Simulation summary

crystal; space group; method; result
ordered IrGa0.5Al0.5; Fm-3m; r²SCAN; total magnetic moment per atom 0.00 μB per atom
SnAl2S4; I4; r²SCAN; volume per atom 23.6 Å3/atom